First-principles data

## tetragonal BeGeP2 (space group No. 122)
DFT (r2SCAN) results
density: 3.41 g/cm³
energy above competing phases: -41 meV/atom
cohesive energy: 3.95 eV/atom

## ScAl3N4 (space group Cm), (31-3) surface
DFT (r2SCAN) results
surface energy: 1.93 J/m2

## orthorhombic Mn2Co3Ga (space group No. 65)
DFT (r2SCAN) results
shear modulus: 99 GPa
Young's modulus: 248 GPa

## rhombohedral ScInO3 (space group No. 148)
derived from the RPA on the volume (on r2SCAN's orbitals) results
density by the RPA: 5.66 g/cm³

## orthorhombic La3SiTe2 (space group No. 70)
r2SCAN+rVV10 results
shear modulus: 33 GPa
Young's modulus: 84 GPa

## hexagonal CaNi2Al (space group No. 194)
r2SCAN+rVV10 results
energy of formation: -0.33 eV/atom

## tetragonal Ta4NiGa(201) surface (space group No. 124), non-spin-polarized
DFT (r2SCAN) results
work function: 4.14 eV

## orthorhombic Mg2ZnS3 (space group No. 36)
G0W0@HSE06 results
least direct gap by G0W0 from HSE06: 5.19 eV
excess of the least direct gap over the band gap by G0W0 from HSE06: 0.00 eV

## tetragonal Zn4BeS5 (space group No. 82)
AFQMC on the volume (with the RPA's size correction) results
volume by AFQMC: 18.44 Å³ per atom
correction by AFQMC to the volume: 0.2 %
bulk modulus by AFQMC: 81.6 GPa

## orthorhombic GdScO3
hybrid DFT (HSE06) results
calculated band gap: 6.22 eV

## Sr2ZnMoO6 (space group I4/m)
the RPA on formation and cohesion (on r2SCAN's orbitals) results
formation energy by the RPA: -2.55 eV per atom
cohesive energy by the RPA: 5.08 eV per atom

## monoclinic MgMnF5 (space group No. 15), double counting: following, bands: pbesol, kelvin: 600
PBEsol+DMFT at 600 K results
magnetic ions' share of the states at the poorer edge of that gap: 81 %